Computed values

We ran PBEsol on CsRbPdHgI6 (space group I-4m2) (remark: doubtful: it includes the strain energy of another functional's geometry) and found that its ΔE_mix vs. I4/mmm Cs2PdHgI6 and I4/mmm Rb2PdHgI6 is -0.224 meV/atom.